{"compound": "Ca5Al2Sb6", "space_group": "Pbam", "method": "r²SCAN+rVV10", "r2SCAN Boltzmann-transport lattice thermal conductivity κ_l along the best-conducting direction at 300 K [W/mK]": 2.80}
{"compound": "Y3ScS6", "space_group": "Pnnm", "method": "r2SCAN", "r2SCAN Boltzmann-transport lattice thermal conductivity κ_l along the best-conducting direction at 300 K [W/mK]": 3.76}
{"compound": "half-Heusler ThPtSn", "method": "r2SCAN", "r2SCAN Boltzmann-transport lattice thermal conductivity κ_l along the best-conducting direction at 300 K [W/mK]": 4.09}
{"compound": "Li2ZnSnS4", "space_group": "Pc", "method": "r2SCAN", "r2SCAN Boltzmann-transport lattice thermal conductivity κ_l along the best-conducting direction at 300 K [W/mK]": 8.82}
{"compound": "Ra3Lu4O9", "space_group": "R-3", "method": "r2SCAN", "r2SCAN Boltzmann-transport lattice thermal conductivity κ_l along the best-conducting direction at 300 K [W/mK]": 1.97}
{"compound": "brownmillerite Sr2In2O5", "space_group": "Ima2", "method": "r2SCAN", "r2SCAN Boltzmann-transport lattice thermal conductivity κ_l along the best-conducting direction at 300 K [W/mK]": 2.60, "isotopically pure average lattice thermal conductivity at 300 K (r2SCAN, BTE) [W/mK]": 2.50, "four-phonon scattering fraction for heat-carrying modes at 300 K from the Boltzmann transport equation with r2SCAN [%]": 8.4, "mean free path above which phonons carry half of the heat at 300 K (Boltzmann transport, r²SCAN) [nm]": 28.9, "κ_ph,a (300 K, r2SCAN BTE) [W/mK]": 2.39, "κ_lat,b (300 K, BTE, r2SCAN) [W/mK]": 2.50}
{"compound": "Mg2SnGeP4", "space_group": "I-4", "method": "r2SCAN", "r2SCAN Boltzmann-transport lattice thermal conductivity κ_l along the best-conducting direction at 300 K [W/mK]": 19.37, "lattice thermal conductivity enhancement on isotopic purification at 300 K (r2SCAN) [%]": 5.7}
{"compound": "α-bismuth niobate", "method": "r2SCAN", "r2SCAN Boltzmann-transport lattice thermal conductivity κ_l along the best-conducting direction at 300 K [W/mK]": 3.09, "lattice thermal conductivity enhancement on isotopic purification at 300 K (r2SCAN) [%]": 0.18}
{"compound": "Sr3Co(CN)3", "space_group": "P63/m", "method": "r2SCAN", "r2SCAN Boltzmann-transport lattice thermal conductivity κ_l along the best-conducting direction at 300 K [W/mK]": 3.26}
{"compound": "barium digermanate", "space_group": "Cmce", "method": "r²SCAN+rVV10", "r2SCAN Boltzmann-transport lattice thermal conductivity κ_l along the best-conducting direction at 300 K [W/mK]": 7.61}
{"compound": "osmium tetraphosphide", "space_group": "C222_1", "method": "r2SCAN", "r2SCAN Boltzmann-transport lattice thermal conductivity κ_l along the best-conducting direction at 300 K [W/mK]": 30.49}
{"compound": "SrP", "space_group": "P-62m", "method": "r2SCAN", "r2SCAN Boltzmann-transport lattice thermal conductivity κ_l along the best-conducting direction at 300 K [W/mK]": 5.54}